First-principles data

Ta2VC2 (R-3m) | r²SCAN | density of states N(E) averaged over approximately EF ± 0.2 eV: 0.363 states/eV per atom | unscreened plasma energy averaged over polarisation directions: 5.046 eV | Drude ħω_p (ab-plane component): 4.759 eV | c-axis unscreened plasma energy: 5.577 eV | product of resistivity and electron mean free path, averaged over directions: 12.26 10⁻¹⁶ Ω m² | in-plane ρλ product: 13.32 10⁻¹⁶ Ω m²